Relaxed structures from a DFT study of the reaction O-H* + SiH3(NiPr2) → O-SiH3* + HNiPr2 (first ligand exchange) on hydroxylated bixbyite In2O3(111), with 3.4 bridging OH per nm²

They can include metastable forms and reference structures, such as a clean host or a free molecule. Learned potentials proposed many of the starting structures, and made any amorphous part.

A slab (C6H29In48NO78Si), relaxed in r2SCAN+rVV10 with the first 49 atoms held:
163
Lattice="14.3236 0 0 -7.1618 12.4046 0 0 0 27.5" pbc="T T F"
H 4.276 0.312 6.001
H 11.913 3.546 6
H 5.291 8.563 6
H 0.086 6.326 6.257
H -1.729 9.163 6.256
H 1.632 9.319 6.257
O 4.125 0.157 6.938
O 12.12 3.493 6.937
O 5.232 8.755 6.94
O -0.043 6.332 7.211
O 1.694 9.202 7.21
O -1.659 9.272 7.21
O 3.449 5.996 7.621
O -3.697 6.417 7.621
O 0.241 12.394 7.621
O 8.838 3.029 7.812
O 5.363 3.233 7.812
O 7.277 6.14 7.812
O 10.528 0.131 7.859
O 2.008 3.218 7.858
O 8.942 9.053 7.859
In -1.904 5.331 8.169
In 3.492 8.091 8.17
In -1.595 11.385 8.169
In 3.666 1.933 8.328
In 7.031 1.986 8.265
In 10.812 2.209 8.328
In 9.084 5.096 8.264
In 5.364 5.319 8.264
In 7 8.26 8.328
In -0.003 8.269 8.389
In 1.7 5.216 8.525
In -3.497 8.32 8.525
In 1.79 11.269 8.525
In 0.347 2.245 8.673
In -5.394 10.978 8.673
In 5.04 11.583 8.672
O 1.87 0.644 8.817
O 12.826 1.298 8.816
O 6.782 10.46 8.818
O -0.257 4.351 9.133
O 3.517 10.007 9.134
O -3.268 10.448 9.133
O 5.279 0.783 9.196
O 11.002 4.181 9.196
O 5.197 7.437 9.195
O -1.653 7.294 9.305
O 1.667 7.327 9.305
O -0.021 10.185 9.306
O 7.338 2.245 10.324
O 5.469 4.935 10.316
O 8.733 5.188 10.341
O 3.472 2.356 10.516
O 7.458 8.207 10.522
O 10.548 1.832 10.551
O 1.935 4.897 10.687
O -3.912 8.266 10.684
O 1.964 11.638 10.717
O 0.299 2.03 10.842
O -5.562 11.143 10.842
O 5.248 11.647 10.854
In 12.555 1.351 11.134
In 2.058 0.874 11.157
In 5.389 1.32 11.179
In 10.506 4.036 11.205
In 5.578 7.064 11.201
In 6.884 10.184 11.157
In 0.008 4.157 11.308
In -3.585 10.33 11.301
In 3.557 10.294 11.345
In 7.167 4.12 11.357
In 3.814 4.239 11.442
In 8.762 1.175 11.512
In 1.797 6.955 11.488
In 8.908 6.977 11.464
In -2.059 7.388 11.452
In 0.275 10.464 11.473
O -1.625 9.525 11.748
O -0.293 6.257 11.778
O -1.924 3.387 11.942
O 1.893 9.028 11.884
O 5.211 9.036 11.925
O -3.265 12.392 11.945
O 6.866 0.107 12.064
O 10.847 5.911 12.137
O 3.783 6.397 12.092
O 5.597 3.052 12.367
O 8.898 3.252 12.383
O 7.008 6.015 12.378
O 1.646 0.992 13.3
O 12.702 0.971 13.282
O 7.203 10.472 13.299
O 0.28 3.955 13.486
O 3.328 4.07 13.45
O 9.039 7.459 13.47
O -3.897 10.19 13.463
O 3.631 10.645 13.521
O 9.087 0.744 13.647
O 0.278 10.338 13.698
O 1.517 6.957 13.799
O -1.858 7.623 13.793
In -1.788 9.69 13.937
In -0.324 6.055 13.961
In -1.652 3.088 14.095
In 5.399 9.372 14.095
In -3.723 12.345 14.1
In 7.111 0.052 14.19
In 2.057 9.098 14.21
In -7.127 12.389 14.208
In 10.986 0.161 14.313
In 3.526 6.045 14.307
In -3.651 6.34 14.325
In 8.946 2.952 14.446
In 5.193 3.182 14.431
In 1.894 2.946 14.471
In 7.289 6.282 14.453
In 8.771 9.279 14.459
O 3.912 8.054 14.669
O 7.011 2.126 14.848
O -1.981 5.066 14.791
O -1.884 11.612 14.811
O 8.967 5.028 14.9
O 5.499 5.21 14.912
O 3.662 1.84 15.045
O 10.91 2.291 15.019
O 6.966 8.292 15.061
O 0.027 1.943 15.399
O -5.468 11.411 15.398
O 5.543 11.461 15.356
O 2.207 4.761 15.706
O -4.068 8.128 15.683
H 1.712 9.49 15.903
H 5.475 11.445 16.316
H -5.389 11.541 16.349
H 10.53 1.295 16.358
H -0.098 1.954 16.354
H 0.72 12.195 16.421
O 10.346 0.336 16.584
H 2.401 4.723 16.646
H -4.134 8.032 16.637
H 7.819 2.233 16.88
Si 1.8 12.366 17.446
H 8.563 4.474 17.56
H 9.915 3.353 17.668
C 7.963 2.432 17.951
H 6.201 3.673 17.978
C 8.938 3.599 18.094
H 2.068 11.096 18.141
H 5.88 1.958 18.287
N 8.492 1.18 18.525
C 6.575 2.777 18.48
H 9.082 3.873 19.142
H 6.588 2.98 19.554
H 10.838 1.616 19.823
C 8.727 1.149 19.977
H 3.33 12.291 19.976
C 10.193 0.883 20.311
H 8.481 2.147 20.349
H 0.86 11.538 20.344
H 6.763 0.369 20.442
C 7.805 0.152 20.674
H 10.362 0.933 21.389
H 7.938 0.19 21.758

A slab (C6H29In48NO78Si), relaxed in r2SCAN+rVV10 with the first 49 atoms held:
163
Lattice="14.3236 0 0 -7.1618 12.4046 0 0 0 27.5" pbc="T T F"
H 4.276 0.312 6.001
H 11.913 3.546 6
H 5.291 8.563 6
H 0.086 6.326 6.257
H -1.729 9.163 6.256
H 1.632 9.319 6.257
O 4.125 0.157 6.938
O 12.12 3.493 6.937
O 5.232 8.755 6.94
O -0.043 6.332 7.211
O 1.694 9.202 7.21
O -1.659 9.272 7.21
O 3.449 5.996 7.621
O -3.697 6.417 7.621
O 0.241 12.394 7.621
O 8.838 3.029 7.812
O 5.363 3.233 7.812
O 7.277 6.14 7.812
O 10.528 0.131 7.859
O 2.008 3.218 7.858
O 8.942 9.053 7.859
In -1.904 5.331 8.169
In 3.492 8.091 8.17
In -1.595 11.385 8.169
In 3.666 1.933 8.328
In 7.031 1.986 8.265
In 10.812 2.209 8.328
In 9.084 5.096 8.264
In 5.364 5.319 8.264
In 7 8.26 8.328
In -0.003 8.269 8.389
In 1.7 5.216 8.525
In -3.497 8.32 8.525
In 1.79 11.269 8.525
In 0.347 2.245 8.673
In -5.394 10.978 8.673
In 5.04 11.583 8.672
O 1.87 0.644 8.817
O 12.826 1.298 8.816
O 6.782 10.46 8.818
O -0.257 4.351 9.133
O 3.517 10.007 9.134
O -3.268 10.448 9.133
O 5.279 0.783 9.196
O 11.002 4.181 9.196
O 5.197 7.437 9.195
O -1.653 7.294 9.305
O 1.667 7.327 9.305
O -0.021 10.185 9.306
O 7.327 2.22 10.338
O 5.454 4.943 10.325
O 8.723 5.184 10.336
O 3.477 2.348 10.523
O 7.449 8.211 10.528
O 10.545 1.829 10.556
O 1.947 4.891 10.685
O -3.909 8.268 10.685
O 1.948 11.649 10.707
O 0.307 2.035 10.838
O -5.562 11.142 10.838
O 5.255 11.651 10.846
In 12.56 1.358 11.131
In 2.055 0.872 11.168
In 5.404 1.291 11.199
In 10.498 4.028 11.209
In 5.571 7.075 11.209
In 6.887 10.187 11.17
In 0.011 4.155 11.304
In -3.588 10.329 11.304
In 3.567 10.325 11.306
In 7.16 4.112 11.361
In 8.758 1.176 11.541
In 3.82 4.224 11.458
In 1.791 6.935 11.453
In 8.905 6.972 11.457
In -2.061 7.388 11.454
In 0.261 10.485 11.467
O -0.283 6.264 11.774
O 1.88 9.027 11.782
O -1.611 9.534 11.769
O -1.916 3.4 11.921
O -3.27 12.385 11.94
O 5.193 9.046 11.952
O 6.864 0.063 12.143
O 10.845 5.91 12.129
O 3.767 6.43 12.124
O 5.59 3.044 12.374
O 8.884 3.265 12.391
O 6.999 6.011 12.368
O 1.638 0.979 13.315
O 12.741 0.974 13.259
O 7.208 10.486 13.296
O 0.288 3.97 13.481
O 3.322 4.089 13.462
O 9.034 7.458 13.459
O -3.907 10.182 13.455
O 3.564 10.681 13.468
O 9.091 0.751 13.626
O 1.497 6.996 13.813
O -1.87 7.621 13.785
O 0.343 10.224 13.816
In -0.335 6.058 13.956
In 2.092 9.1 13.97
In -1.802 9.68 13.951
In -1.646 3.101 14.079
In 5.365 9.451 14.119
In -3.725 12.343 14.099
In 7.173 0.031 14.318
In 11.008 0.227 14.302
In 3.505 6.074 14.322
In 10.659 6.335 14.325
In -7.147 12.379 14.26
In 5.207 3.195 14.446
In 7.287 6.278 14.439
In 8.75 9.28 14.439
In 1.896 2.941 14.471
In 8.951 2.944 14.472
O -1.979 5.081 14.789
O 3.794 8.157 14.76
O -1.884 11.595 14.771
O 7.014 2.157 14.895
O 10.927 2.313 14.918
O 8.96 5.036 14.894
O 5.463 5.256 14.897
O 3.669 1.846 15.037
O 6.918 8.288 14.992
O 5.468 11.42 15.335
O 0.035 1.951 15.405
O -5.477 11.393 15.409
O 2.183 4.796 15.698
O -4.097 8.13 15.679
H 10.181 0.113 16.155
H 2.226 10.122 16.235
H 5.069 11.224 16.286
O 0.769 11.951 16.336
H -0.104 1.964 16.358
H -5.414 11.501 16.365
H 2.35 4.767 16.644
H -4.193 8.014 16.629
H 7.46 0.114 16.954
Si 2.4 11.414 16.988
H 6.168 9.218 17.067
H 12.223 1.062 17.225
H 3.584 8.997 17.163
H 5.404 7.746 17.606
N 4.14 10.926 17.58
C 5.549 8.799 17.859
C 4.176 9.477 17.947
H 10.666 1.247 18.009
C 11.689 0.907 18.167
H 6.724 11.57 18.164
H 1.892 11.699 18.367
C 4.627 11.856 18.627
H 6.104 8.838 18.797
H 12.129 1.555 18.926
C 6.073 11.59 19.045
C 3.514 9.154 19.287
H 3.46 8.07 19.411
H 2.5 9.553 19.354
H 3.992 11.758 19.524
H 6.194 10.65 19.574
H 6.414 12.39 19.706
H 4.089 9.547 20.129

A slab (C6H29In48NO78Si), relaxed in r2SCAN+rVV10 with the first 49 atoms held:
163
Lattice="14.3236 0 0 -7.1618 12.4046 0 0 0 27.5" pbc="T T F"
H 4.276 0.312 6.001
H 11.913 3.546 6
H 5.291 8.563 6
H 0.086 6.326 6.257
H -1.729 9.163 6.256
H 1.632 9.319 6.257
O 4.125 0.157 6.938
O 12.12 3.493 6.937
O 5.232 8.755 6.94
O -0.043 6.332 7.211
O 1.694 9.202 7.21
O -1.659 9.272 7.21
O 3.449 5.996 7.622
O -3.696 6.416 7.621
O 0.241 12.394 7.621
O 8.838 3.029 7.812
O 5.363 3.233 7.812
O 7.277 6.14 7.812
O 10.528 0.13 7.859
O 2.008 3.218 7.858
O 8.942 9.052 7.859
In -1.904 5.331 8.169
In 3.492 8.091 8.17
In -1.595 11.385 8.169
In 3.666 1.933 8.328
In 7.031 1.986 8.265
In 10.812 2.209 8.328
In 9.084 5.096 8.264
In 5.364 5.319 8.264
In 7 8.26 8.328
In -0.003 8.269 8.389
In 1.7 5.216 8.525
In -3.497 8.32 8.525
In 1.79 11.269 8.525
In 0.347 2.245 8.673
In -5.394 10.978 8.673
In 5.04 11.583 8.672
O 1.87 0.644 8.817
O 12.826 1.298 8.816
O 6.782 10.46 8.818
O -0.257 4.351 9.133
O 3.517 10.007 9.134
O -3.268 10.448 9.133
O 5.279 0.783 9.196
O 11.002 4.181 9.196
O 5.198 7.437 9.195
O -1.653 7.294 9.305
O 1.667 7.327 9.305
O -0.021 10.185 9.306
O 7.313 2.247 10.329
O 5.447 4.945 10.329
O 8.719 5.213 10.329
O 10.551 1.844 10.525
O 3.481 2.343 10.525
O 7.447 8.215 10.524
O 1.94 4.882 10.691
O -3.907 8.279 10.69
O 1.96 11.646 10.689
O 0.291 2.022 10.846
O -5.559 11.139 10.847
O 5.261 11.647 10.846
In 2.057 0.872 11.165
In 5.415 1.281 11.207
In 12.536 1.346 11.169
In 10.502 4.051 11.207
In 5.561 7.07 11.206
In 6.885 10.183 11.166
In -0.001 4.138 11.313
In -3.58 10.332 11.311
In 3.574 10.336 11.313
In 7.16 4.136 11.366
In 8.76 1.2 11.461
In 3.817 4.216 11.463
In 1.785 6.926 11.455
In 8.901 6.99 11.466
In -2.059 7.391 11.454
In 0.269 10.488 11.454
O -0.294 6.251 11.775
O 1.891 9.024 11.773
O -1.601 9.528 11.769
O -1.934 3.388 11.949
O 5.188 9.035 11.947
O -3.265 12.383 11.948
O 6.878 0.048 12.13
O 10.839 5.933 12.135
O 3.762 6.421 12.133
O 5.6 3.04 12.377
O 8.886 3.332 12.378
O 6.992 6.034 12.378
O 12.652 0.942 13.31
O 1.654 0.984 13.306
O 7.177 10.475 13.301
O 9.133 0.85 13.463
O 0.267 3.948 13.49
O 3.328 4.067 13.468
O 9.018 7.492 13.469
O -3.873 10.193 13.487
O 3.604 10.663 13.488
O 1.489 6.979 13.808
O -1.865 7.624 13.808
O 0.372 10.205 13.806
In -1.763 9.689 13.945
In -0.349 6.031 13.954
In 2.112 9.087 13.953
In -1.691 3.051 14.113
In 5.362 9.415 14.112
In -3.689 12.337 14.111
In -7.156 12.396 14.21
In 7.334 0.005 14.322
In 3.5 6.052 14.327
In 10.651 6.351 14.328
In 8.963 2.954 14.45
In 5.233 3.164 14.447
In 10.84 0.176 14.46
In 1.891 2.928 14.464
In 7.282 6.293 14.45
In 8.751 9.31 14.467
O -2.008 5.055 14.775
O 3.786 8.14 14.775
O -1.783 11.615 14.76
O 7.051 2.119 14.902
O 8.957 5.053 14.899
O 5.47 5.235 14.896
O 10.891 2.267 15.042
O 3.677 1.833 15.055
O 6.913 8.304 15.056
O 0.033 1.939 15.394
O -5.507 11.401 15.39
O 5.46 11.456 15.385
O 2.181 4.778 15.701
O -4.109 8.129 15.716
O 1.927 11.903 15.699
H 5.557 11.366 16.341
H -0.086 1.911 16.35
H -5.495 11.499 16.372
H 2.347 4.753 16.647
H -4.322 7.93 16.632
H 1.867 12.106 16.637
H -3.017 11.607 16.869
H 2.531 1.064 17.39
H 7.834 9.413 17.403
H 4.848 0.674 17.481
C -2.956 12.241 17.754
H -4.134 10.075 18.005
H 6.312 11.497 18.053
C 2.857 0.384 18.187
H 0.121 1.291 18.186
N -5.369 11.729 18.259
C 8.226 9.372 18.422
H -2.465 11.675 18.549
H 8.582 8.356 18.605
C -4.961 10.361 18.663
Si -6.944 12.304 18.695
H 7.393 9.537 19.112
H 3.714 2.015 19.302
C 2.994 1.21 19.466
H 2.049 1.673 19.759
C -4.484 10.26 20.111
H 7.068 12.332 20.15
H 3.348 0.607 20.303
H -4.233 9.224 20.349
H -3.599 10.867 20.294
H -5.269 10.583 20.8

A slab (H14In48O78Si), relaxed in r2SCAN+rVV10 with the first 49 atoms held:
141
Lattice="14.3236 0 0 -7.1618 12.4046 0 0 0 27.5" pbc="T T F"
H 4.276 0.312 6.001
H 11.913 3.546 6
H 5.291 8.563 6
H 0.086 6.326 6.257
H -1.729 9.163 6.256
H 1.632 9.319 6.257
O 4.125 0.157 6.938
O 12.12 3.493 6.937
O 5.232 8.755 6.94
O -0.043 6.332 7.211
O 1.694 9.202 7.21
O -1.659 9.272 7.21
O 3.449 5.996 7.621
O -3.697 6.417 7.621
O 0.241 12.394 7.621
O 8.838 3.029 7.812
O 5.363 3.233 7.812
O 7.277 6.14 7.812
O 10.528 0.131 7.859
O 2.008 3.218 7.858
O 8.942 9.053 7.859
In -1.904 5.331 8.169
In 3.492 8.091 8.17
In -1.595 11.385 8.169
In 3.666 1.933 8.328
In 7.031 1.986 8.265
In 10.812 2.209 8.328
In 9.084 5.096 8.264
In 5.364 5.319 8.264
In 7 8.26 8.328
In -0.003 8.269 8.389
In 1.7 5.216 8.525
In -3.497 8.32 8.525
In 1.79 11.269 8.525
In 0.347 2.245 8.673
In -5.394 10.978 8.673
In 5.04 11.583 8.672
O 1.87 0.644 8.817
O 12.826 1.298 8.816
O 6.782 10.46 8.818
O -0.257 4.351 9.133
O 3.517 10.007 9.134
O -3.268 10.448 9.133
O 5.279 0.783 9.196
O 11.002 4.181 9.196
O 5.197 7.437 9.195
O -1.653 7.294 9.305
O 1.667 7.327 9.305
O -0.021 10.185 9.306
O 7.315 2.249 10.327
O 5.453 4.944 10.326
O 8.721 5.211 10.329
O 10.551 1.842 10.526
O 3.478 2.343 10.523
O 7.449 8.217 10.525
O 1.94 4.88 10.687
O -3.905 8.28 10.691
O 1.96 11.644 10.695
O 0.292 2.021 10.846
O -5.56 11.139 10.849
O 5.257 11.646 10.849
In 2.055 0.872 11.168
In 5.41 1.288 11.201
In 12.538 1.346 11.161
In 10.503 4.05 11.206
In 5.564 7.071 11.205
In 6.885 10.186 11.168
In 0.001 4.139 11.311
In -3.58 10.333 11.313
In 3.57 10.332 11.32
In 7.162 4.135 11.368
In 8.759 1.201 11.462
In 3.819 4.218 11.457
In 1.787 6.924 11.454
In 8.904 6.988 11.463
In -2.057 7.393 11.456
In 0.27 10.486 11.458
O -0.292 6.251 11.774
O 1.889 9.022 11.784
O -1.603 9.532 11.775
O -1.932 3.386 11.943
O 5.192 9.039 11.944
O -3.266 12.385 11.947
O 6.872 0.053 12.119
O 10.845 5.931 12.133
O 3.764 6.417 12.121
O 5.598 3.042 12.372
O 8.889 3.324 12.377
O 6.996 6.034 12.377
O 12.652 0.939 13.302
O 1.647 0.977 13.312
O 7.179 10.483 13.315
O 9.122 0.842 13.472
O 0.268 3.944 13.488
O 3.326 4.066 13.458
O 9.027 7.486 13.464
O -3.879 10.2 13.491
O 3.6 10.655 13.509
O 1.493 6.968 13.805
O -1.858 7.625 13.806
O 0.372 10.224 13.807
In -0.346 6.03 13.955
In 2.103 9.062 13.973
In -1.763 9.69 13.955
In -1.688 3.056 14.104
In 5.368 9.404 14.107
In -3.679 12.342 14.109
In 7.159 12.402 14.214
In 7.304 0.029 14.297
In 3.509 6.041 14.321
In 10.655 6.348 14.328
In 10.848 0.187 14.435
In 5.231 3.163 14.446
In 1.893 2.93 14.464
In 8.962 2.957 14.455
In 7.285 6.286 14.451
In 8.755 9.295 14.467
O 3.814 8.112 14.741
O -2.004 5.055 14.774
O -1.786 11.617 14.773
O 7.049 2.123 14.877
O 8.962 5.05 14.891
O 5.476 5.226 14.889
O 3.676 1.834 15.038
O 10.895 2.267 15.021
O 6.921 8.299 15.044
O 0.024 1.939 15.4
O -5.5 11.407 15.404
O 5.45 11.472 15.405
O 2.184 4.773 15.697
O -4.103 8.127 15.698
O 1.924 11.993 15.772
H 1.809 9.456 16.24
H -0.121 1.948 16.352
H 5.493 11.362 16.361
H -5.424 11.522 16.357
H 2.371 4.736 16.639
H -4.223 7.985 16.641
Si 1.888 10.829 16.886
H 3.134 10.788 17.703
H 0.704 10.902 17.78

A slab (H14In48O78Si), relaxed in r2SCAN+rVV10 with the first 49 atoms held:
141
Lattice="14.3236 0 0 -7.1618 12.4046 0 0 0 27.5" pbc="T T F"
H 4.276 0.312 6.001
H 11.913 3.546 6
H 5.291 8.563 6
H 0.086 6.326 6.257
H -1.729 9.163 6.256
H 1.632 9.319 6.257
O 4.125 0.157 6.938
O 12.12 3.493 6.937
O 5.232 8.755 6.94
O -0.043 6.332 7.211
O 1.694 9.202 7.21
O -1.659 9.272 7.21
O 3.449 5.996 7.621
O -3.697 6.417 7.621
O 0.241 12.394 7.621
O 8.838 3.029 7.812
O 5.363 3.233 7.812
O 7.277 6.14 7.812
O 10.528 0.131 7.859
O 2.008 3.218 7.858
O 8.942 9.053 7.859
In -1.904 5.331 8.169
In 3.492 8.091 8.17
In -1.595 11.385 8.169
In 3.666 1.933 8.328
In 7.031 1.986 8.265
In 10.812 2.209 8.328
In 9.084 5.096 8.264
In 5.364 5.319 8.264
In 7 8.26 8.328
In -0.003 8.269 8.389
In 1.7 5.216 8.525
In -3.497 8.32 8.525
In 1.79 11.269 8.525
In 0.347 2.245 8.673
In -5.394 10.978 8.673
In 5.04 11.583 8.672
O 1.87 0.644 8.817
O 12.826 1.298 8.816
O 6.782 10.46 8.818
O -0.257 4.351 9.133
O 3.517 10.007 9.134
O -3.268 10.448 9.133
O 5.279 0.783 9.196
O 11.002 4.181 9.196
O 5.197 7.437 9.195
O -1.653 7.294 9.305
O 1.667 7.327 9.305
O -0.021 10.185 9.306
O 7.312 2.246 10.328
O 5.448 4.944 10.328
O 8.718 5.21 10.328
O 10.549 1.842 10.523
O 3.48 2.343 10.524
O 7.449 8.215 10.525
O 1.941 4.883 10.69
O -3.906 8.28 10.69
O 1.96 11.644 10.692
O 0.291 2.021 10.847
O -5.562 11.138 10.85
O 5.261 11.647 10.847
In 2.058 0.873 11.166
In 5.415 1.281 11.206
In 12.535 1.348 11.164
In 10.502 4.05 11.206
In 5.563 7.064 11.202
In 6.885 10.183 11.164
In 0.001 4.139 11.313
In -3.582 10.332 11.314
In 3.574 10.337 11.312
In 7.16 4.133 11.367
In 8.758 1.199 11.461
In 3.817 4.216 11.463
In 1.787 6.928 11.457
In 8.903 6.987 11.463
In -2.058 7.392 11.456
In 0.266 10.487 11.457
O -0.292 6.252 11.775
O 1.895 9.029 11.779
O -1.606 9.53 11.776
O -1.934 3.387 11.947
O 5.189 9.032 11.935
O -3.265 12.382 11.946
O 6.875 0.047 12.131
O 10.841 5.931 12.132
O 3.764 6.423 12.134
O 5.597 3.04 12.375
O 8.887 3.327 12.376
O 6.995 6.032 12.375
O 12.643 0.942 13.306
O 1.652 0.978 13.306
O 7.163 10.481 13.316
O 9.131 0.841 13.46
O 0.266 3.945 13.49
O 3.323 4.069 13.464
O 9.023 7.487 13.465
O -3.887 10.201 13.493
O 3.632 10.659 13.501
O 1.489 6.982 13.807
O -1.864 7.623 13.806
O 0.369 10.204 13.805
In -0.346 6.031 13.956
In 2.109 9.092 13.961
In -1.771 9.687 13.956
In -1.692 3.055 14.112
In 5.362 9.39 14.089
In -3.675 12.341 14.11
In 14.318 0.003 14.195
In 7.331 0.002 14.328
In 3.496 6.048 14.329
In 10.652 6.347 14.328
In 8.963 2.95 14.45
In 5.234 3.161 14.449
In 7.283 6.28 14.449
In 10.84 0.179 14.453
In 1.892 2.929 14.466
In 8.749 9.295 14.471
O -2.006 5.056 14.774
O 3.783 8.138 14.776
O -1.784 11.611 14.772
O 7.053 2.116 14.887
O 8.96 5.046 14.889
O 5.468 5.232 14.888
O 3.676 1.834 15.038
O 10.892 2.266 15.036
O 6.907 8.294 15.031
O 0.024 1.935 15.393
O -5.52 11.404 15.399
O 5.475 11.51 15.485
O 2.174 4.78 15.697
O -4.115 8.127 15.699
O 1.944 11.884 15.683
H -0.102 1.895 16.347
H -5.479 11.534 16.353
H 2.348 4.749 16.641
H -4.23 7.991 16.644
H 1.905 12.03 16.633
Si 5.593 11.378 17.121
H 5.869 9.98 17.528
H 6.714 12.236 17.615
H 4.345 11.856 17.772

A slab (H14In48O78Si), relaxed in r2SCAN+rVV10 with the first 49 atoms held:
141
Lattice="14.3236 0 0 -7.1618 12.4046 0 0 0 27.5" pbc="T T F"
H 4.276 0.312 6.001
H 11.913 3.546 6
H 5.291 8.563 6
H 0.086 6.326 6.257
H -1.729 9.163 6.256
H 1.632 9.319 6.257
O 4.125 0.157 6.938
O 12.12 3.493 6.937
O 5.232 8.755 6.94
O -0.043 6.332 7.211
O 1.694 9.202 7.21
O -1.659 9.272 7.21
O 3.449 5.996 7.621
O -3.697 6.417 7.621
O 0.241 12.394 7.621
O 8.838 3.029 7.812
O 5.363 3.233 7.812
O 7.277 6.14 7.812
O 10.528 0.131 7.859
O 2.008 3.218 7.858
O 8.942 9.053 7.859
In -1.904 5.331 8.169
In 3.492 8.091 8.17
In -1.595 11.385 8.169
In 3.666 1.933 8.328
In 7.031 1.986 8.265
In 10.812 2.209 8.328
In 9.084 5.096 8.264
In 5.364 5.319 8.264
In 7 8.26 8.328
In -0.003 8.269 8.389
In 1.7 5.216 8.525
In -3.497 8.32 8.525
In 1.79 11.269 8.525
In 0.347 2.245 8.673
In -5.394 10.978 8.673
In 5.04 11.583 8.672
O 1.87 0.644 8.817
O 12.826 1.298 8.816
O 6.782 10.46 8.818
O -0.257 4.351 9.133
O 3.517 10.007 9.134
O -3.268 10.448 9.133
O 5.279 0.783 9.196
O 11.002 4.181 9.196
O 5.197 7.437 9.195
O -1.653 7.294 9.305
O 1.667 7.327 9.305
O -0.021 10.185 9.306
O 7.312 2.246 10.328
O 5.448 4.944 10.328
O 8.718 5.211 10.329
O 10.549 1.842 10.523
O 3.48 2.343 10.524
O 7.449 8.215 10.524
O 1.941 4.883 10.69
O -3.906 8.28 10.69
O 1.96 11.644 10.691
O 0.291 2.021 10.847
O -5.562 11.139 10.849
O 5.261 11.647 10.847
In 2.058 0.873 11.166
In 5.414 1.281 11.207
In 12.534 1.348 11.163
In 10.502 4.05 11.206
In 5.563 7.064 11.202
In 6.885 10.183 11.162
In 0.001 4.139 11.314
In -3.581 10.332 11.314
In 3.574 10.337 11.312
In 7.16 4.133 11.367
In 8.757 1.199 11.461
In 3.817 4.216 11.463
In 1.786 6.928 11.457
In 8.903 6.987 11.464
In -2.058 7.392 11.456
In 0.266 10.488 11.456
O -0.292 6.251 11.775
O 1.895 9.029 11.78
O -1.604 9.53 11.775
O -1.934 3.386 11.947
O 5.19 9.032 11.934
O -3.265 12.383 11.947
O 6.875 0.047 12.131
O 10.84 5.931 12.133
O 3.763 6.423 12.133
O 5.597 3.041 12.375
O 8.887 3.326 12.376
O 6.995 6.032 12.376
O 12.643 0.939 13.305
O 1.651 0.981 13.307
O 7.166 10.48 13.313
O 9.131 0.839 13.46
O 0.266 3.944 13.49
O 3.323 4.069 13.464
O 9.02 7.488 13.466
O -3.884 10.199 13.49
O 3.632 10.66 13.501
O 1.489 6.982 13.807
O -1.865 7.622 13.806
O 0.37 10.205 13.807
In -0.347 6.031 13.956
In 2.11 9.091 13.961
In -1.77 9.687 13.955
In -1.691 3.055 14.111
In 5.362 9.391 14.087
In -3.674 12.341 14.112
In 14.319 0.001 14.192
In 7.331 0.002 14.329
In 3.496 6.048 14.328
In 10.651 6.347 14.329
In 10.842 0.18 14.449
In 8.962 2.95 14.45
In 5.234 3.162 14.449
In 1.891 2.929 14.468
In 7.283 6.283 14.45
In 8.749 9.297 14.471
O -2.006 5.056 14.774
O 3.784 8.137 14.772
O -1.783 11.611 14.773
O 7.053 2.117 14.886
O 8.959 5.047 14.889
O 5.468 5.232 14.889
O 3.676 1.835 15.039
O 10.892 2.266 15.032
O 6.906 8.297 15.036
O 0.021 1.932 15.396
O -5.504 11.409 15.389
O 5.486 11.495 15.484
O 2.173 4.78 15.697
O -4.115 8.128 15.7
O 1.948 11.893 15.686
H -0.137 1.913 16.347
H -5.472 11.505 16.348
H 2.348 4.749 16.642
H -4.232 7.992 16.644
H 1.9 12.013 16.639
Si 5.595 11.361 17.12
H 6.846 10.653 17.506
H 12.798 0.316 17.733
H 4.429 10.626 17.668
